DFT results

[HSE06 on r²SCAN geometries] amorphous Ga2O3, O atom (bonded to 3 Ga; 3.02 Å from the defect) at interstitial H (charge -1; as H on metal; nearest metals Ga at 1.6 Å, Ga at 2.0 Å, Ga at 2.7 Å, Ga at 2.8 Å and Ga at 3.2 Å) (remark: such values missed their lab check; a learned potential made the glass; usually not the lowest form at this charge): ¹⁷O NMR quadrupolar coupling parameter C_Q = 4.47 MHz
[B2GP-PLYP-D3(BJ)//ωB97X-D3(BJ)] electron-induced dipolar dissociation of gaseous TaF2Cl3 into Cl⁻ and TaF2Cl2⁺ (remark: not checked against measurements): thermochemical onset at 0 K = 7.87 eV
[LAK on r²SCAN geometries] amorphous In-Ga-Zn oxide (In:Ga:Zn = 1:1:2), Zn atom (bonded to 4 O; 2.59 Å from the defect) (the higher in coupling of 2 such) at interstitial H (charge -1; as a hydroxyl; nearest metals Zn at 2.6 Å, Zn at 2.6 Å, Ga at 2.6 Å, Ga at 2.6 Å and In at 2.9 Å) (remark: such values missed their lab check; a learned potential made the glass; metals trap two of the electrons, and in HSE06 such forms are almost never as stable as charge +1; includes a lasting rearrangement of the glass): ⁶⁷Zn quadrupole coupling C_Q (eQV_zz/h) = 22.1 MHz
[transition-state theory on rev-vdW-DF2//r²SCAN+rVV10] clean Ru(0001) surface, bis(ethylcyclopentadienyl)ruthenium adsorbed on a full inhibitor layer of trimethylamine (bound by NMe3 → C3H8N* + ½ H2; 3.2 per nm²), less one molecule per cell,, lateral cell area 1.57 nm², under 10 Pa of gas (remark: not checked against measurements; with estimated vibrations): log10 of the equilibrium fractional coverage of the molecular (non-dissociated) precursor state at 250 °C, ignoring its reactions = -7.3
[r²SCAN + Boltzmann transport with a constant mean free path] Pd5CdAs in P4/mmm, r²SCAN geometry (remark: this method missed its lab check; a component's sign depends on the scattering that is assumed): ordinary Hall coefficient for B ∥ a and ωcτ ≪ 1 at 295 K (RH < 0 for electrons) = 3.65 ×10⁻¹⁰ m³/C, ordinary Hall coefficient R0 in the low-field limit (T = 295 K, H ∥ c, negative for electrons) = 0.471 ×10⁻¹⁰ m³/C, ordinary ⟨RH⟩ (295 K, B → 0, orientation average) = 2.59 ×10⁻¹⁰ m³/C
[rev-vdW-DF2] the reaction CH3NH* → CH3* + NH* on N/Ti-terminated TiN(100) (remark: this method missed its lab check): forward activation barrier from the adsorbed reactant = 2.46 eV
[RPBE on r²SCAN+rVV10 geometries] orthorhombic (Pca2_1) Hf0.5Zr0.5O2(001) ferroelectric capacitor with B-terminated ZrB2(0001) electrodes at zero bias, single-domain ordered-alloy film of 8 cation layers, abrupt interfaces, AlB2-type ZrB2 coherently strained to the film, cubic fluorite as the polarization reference (remark: the same calculation in HSE06 missed its lab check): electron barrier height for polarization directed away from the interface = 1.78 eV, electron barrier height for polarization directed toward the interface = 2.15 eV, hole Schottky barrier height with polarization pointing away from the interface = 2.42 eV, p-type Schottky barrier with polarisation pointing towards the interface = 2.05 eV
[r²SCAN+rVV10] SiH4 on an unpassivated Si(100) wafer surface, p(2×2) with buckled dimers, not dissociated, surface concentration 0.85E14 cm-2 (remark: at best metastable, as a reacted form is lower in r2SCAN+rVV10): surface distortion energy = 0.08 eV, ΔE_def of the adsorbate = 0.11 eV, interaction energy between the deformed adsorbate and the deformed surface = -0.62 eV, adsorption energy contribution from nonlocal vdW correlation = -0.19 eV, zero-point energy change upon adsorption (ΔZPE) = 0.03 eV, largest harmonic wavenumber of the adsorbed species = 2289 cm^-1
[transition-state theory on r²SCAN+rVV10] amorphous Al2SiO5, one triplet O2 molecule, at one cell's bottleneck, in a ring of 4 Al, 2 Si and 6 O atoms, centred 1.77 Å from the nearest atom of the undisturbed glass, closest contact O to O 2.41 Å (remark: not checked against measurements; a learned potential made the glass; the search can miss sites where the gas takes an electron or reacts; uncertain by an order of magnitude or more; a real film may be far more permeable): log10(P in mol/m/s/Pa) for the given cell, dilute-gas regime, 25 °C = -44.3, log10(P in mol/m/s/Pa) for the given cell, dilute-gas regime, 200 °C = -33.6, log10(P in mol/m/s/Pa) for the given cell, dilute-gas regime, 400 °C = -28.1, log10(P in mol/m/s/Pa) for the given cell, dilute-gas regime, 900 °C = -22.5
[PBEsol] IrAl in Pm-3m, aluminum atoms randomly occupying iridium lattice sites, c = 6.1/100 per lattice site, or 12% relative to Ir sites only: atomic RMSD from ideal lattice sites = 0.06 Å, largest principal strain against the perfect crystal at equal volume (in any cell, uncertain by up to 2 points) = 0.6 %
[r2SCAN] gallium monoarsenide (GaAs) in F-43m, under isotropic tensile stress: lowest phonon frequency at 12% mean linear strain (small-supercell wavevectors, translational modes excluded, negative if imaginary) = 2.15 THz
[r²SCAN + Boltzmann transport] chlorine adsorption system on fcc iridium (100) with one adsorbed atom per cell, surface unit cell of area 118 Å² (remark: this method missed its lab check): 1 - p (0 for a specular surface) = 0.412, one surface's contribution to (ρ − ρ0)d in a thick film = 3.06 μΩ cm nm, cross section for diffuse scattering per defect = 17.2 Å², Δ(ρt) relative to the clean surface, per defect per nm² = 1.28 μΩ cm nm
[LAK + defect scattering theory] trimolybdenum silicide (Mo3Si) in Pm-3n, point defect Ni_Mo (remark: not checked against measurements): residual resistivity per atomic percent in the dilute limit = 24.8 μΩ cm per at.%
[r2SCAN] Al5W in P6322, chlorine-on-aluminum substitution, Al(2d) site (remark: not checked against measurements): defect formation energy relative to the lowest-energy Cl site at the Al-rich limit where a native defect becomes spontaneous = 1.55 eV, defect formation energy relative to the lowest-energy Cl site at the W-rich limit where a native defect becomes spontaneous = 0.36 eV, ΔEf relative to the most stable Cl site (midpoint chemical potentials) = 0.36 eV
[rev-vdW-DF2] NH3 adsorbed on Rh(111) precovered with 7.9 NH per nm², 1.01 nm² cell: adsorbate net charge from Bader charge analysis = 0.00 e, adsorption-induced work function shift Δφ = -0.03 eV, highest-frequency harmonic mode of the adsorbate = 3480 cm^-1
[optB88-vdW//rev-vdW-DF2] adlayer of chd on Al-terminated RuAl(100), 1.07 nm² cell, chd: 1,3-cyclohexadiene (remark: not checked against measurements): mean energy of adsorption per adsorbed species at 0.9 nm⁻² (more negative = stronger binding, zero = unbound) = -1.82 eV, mean energy of adsorption per adsorbed species at 1.9 nm⁻² (more negative = stronger binding, zero = unbound) = -1.87 eV, mean energy of adsorption per adsorbed species at 2.8 nm⁻² (more negative = stronger binding, zero = unbound) = -1.88 eV